* W3MoO12 (space group I4mm), +0.8% uniaxial strain along [001]: rev-vdW-DF2 (remark: doubtful) hole effective mass m_h* harmonically averaged over directions 1.595 m₀
* SnSi3C2Ge2 (space group #6), under 20 GPa: optB88-vdW V/N 14 Å³ per atom
* MoSnS4 (space group #187): PBE+D3(BJ) V/N 19 Å³ per atom
* Fe5Ni (space group C2/m), +1.2% uniaxial strain along [010]: DFT (PBEsol) V/N 11 Å³ per atom
* AlB2-type ScB2 (space group #191), uniaxial [11-20] strain of +2%: DFT (PBE) calculated band-gap energy 0.0 eV; vs measured: unstrained ScB2 (P6/mmm): band gap 0 eV (a metal, no gap)
* SrNb2C2 (space group #10), -2% biaxial strain parallel to (010): DFT (r2SCAN) unit-cell parameter a 4.930 Å, lattice parameter b 3.309 Å, unit-cell parameter c 5.687 Å, mass per unit volume 5.776 g/cm^3, mean distance to the closest neighbouring atom 2.190 Å, minimum first-shell coordination distance d_min of C 1.980 Å
* CaCdMo2O8 (space group I-4), +0.5% biaxial strain in the (100) plane: DFT (PBEsol) strain energy 0.184 meV atom⁻¹, direction-averaged in-plane stress σ_ip (positive for tension) 0.664 GPa
* Sb2S2Te (space group #139), under 2 GPa: DFT (PBEsol) unit-cell parameter a 4.420 Å, unit-cell parameter c 12.19 Å, mass per unit volume 6.070 g/cm^3, mean distance to the closest neighbouring atom 2.808 Å, minimum first-shell coordination distance d_min of Sb 2.629 Å, maximum distance from Sb to its first-shell neighbors 2.629 Å